Au2Sr5O8 in I4/mmm; r2SCAN; formation energy per atom: -2.20 eV atom⁻¹
GaIn2FeTe4 in C2; r2SCAN+rVV10; formation energy per atom: -0.20 eV atom⁻¹